Calculated properties

Task: estimate the r²SCAN result for a neutral nitrogen monovacancy (VN) (site 1 of 2) in Zr8Al2C3N3 in No. 164 (calculated in a cell of 48 atoms).
Answer: mean density of states in a window of roughly ±0.4 eV centred on EF 0.312 states/eV per atom

Task: estimate the PBEsol result for a (10-10)-oriented surface of LaScNi2Sn2 in No. 164 (11.5 Å thick layer).
Answer: surface energy σ 1.7 J/m2

Q: What does PET-OMat-S (machine-learned potential) give for an arsenic substitutional on nitrogen (AsN) (site 4 of 4) in Mg2SnSiN4 in No. 4 (sublattice concentration 1/16)?
A: The substitutional energy is 2.3 eV.

Q: What does TM give for a (110)-oriented film of Ta4VMo (approximately 9 Å thick, with Cr on the outermost V sites)?
A: The workfunction is 4.7 eV.

Task: estimate the optB88-vdW result for a nitrogen substitutional on selenium (NSe) (3-fold site) in LaRh6Se8 in No. 148 (sublattice concentration 1/16).
Answer: mean density of states in a window of roughly ±0.4 eV centred on EF 0.491 states/eV per atom

Q: What does HSE06 give for a neutral silver monovacancy (VAg) in AuAg4In7 in No. 38 (calculated in a cell of 24 atoms)?
A: The mean density of states in a window of roughly ±0.4 eV centred on EF is 0.344 states/eV per atom.

Q: What does r²SCAN give for V5RhPt4 in No. 123?
A: The volume is 14 Å³/atom.

Task: estimate the HSE06 result for BaSiS3 in No. 12.
Answer: formation energy from the elements -1.5 eV/atom